First-principles data

GaMnAg2Se4 [Aem2] / PBEsol / magnetization M: 0.51 Bohr magnetons per atom
Al2Cu3Co [P4mm] / r²SCAN (remark: doubtful: it includes the strain energy of another functional's geometry) / heat of formation: -0.19 eV/atom
In4Al3P4Bi3 [R3m] / MACE-MPA-0 (machine-learned potential) / wavenumber of the lowest-lying optical phonon at the Brillouin zone centre (negative if imaginary): 19.90 cm^-1
Zn2Ni4Hf3 [C2/m] / MACE-MPA-0 (machine-learned potential) / volume per atom: 15.2 Å³ per atom
La2Na2SbCl5 [I4/mmm] / evGW@r²SCAN / calculated band gap: 0.61 eV
AgCu2Au [I-4m2] / HSE06 / near-Fermi-level density of states (DOS, window half-width ≈ 0.2 eV): 0.221 states/eV per atom / avg. Fermi velocity v_F: 14.22 10⁵ m/s
Al4Co2RhRu [I4/mmm] / SevenNet-l3i5 (machine-learned potential) / stiffness matrix element C44: 91.69 GPa / Poisson's ratio ν_H in the Hill approximation: 0.322 / longitudinal sound velocity v_l (polycrystalline): 6.639 km/s / speed of sound (shear waves, polycrystal): 3.405 km/s / Debye temperature (elastic): 487.4 K
OsSn2 [Fmmm] / SevenNet-0 (machine-learned potential) / Hill-averaged shear modulus G_H: 21.38 GPa / isotropic Young's modulus in the Voigt–Reuss–Hill (VRH) scheme: 60.38 GPa / stiffness matrix element C11: 156.3 GPa / stiffness matrix element C12: 97.42 GPa / stiffness matrix element C13: 92.24 GPa / stiffness matrix element C33: 153.0 GPa
Cd2PbS3 [P3m1], using the PbCd2Se3 cell parameters / PBEsol0 / calculated band gap: 2.46 eV
cubic Mn2O3 / PBEsol+DMFT / largest screened d-shell local moment in the paramagnetic phase: 3.922 μ_B / maximum instantaneous local moment of a d shell: 4.000 μ_B
In2Cu2NiPdZr2 [P-4m2] / PET-OMat-S (machine-learned potential) / Hill-averaged shear modulus G_H: 43.57 GPa / isotropic Young's modulus in the Voigt–Reuss–Hill (VRH) scheme: 117.2 GPa / stiffness matrix element C11: 198.8 GPa / stiffness matrix element C12: 66.42 GPa / stiffness matrix element C13: 111.9 GPa / stiffness matrix element C33: 156.5 GPa
Fe5GaPb2 [I4/mmm] / PBEsol / heat of formation: 0.43 eV/atom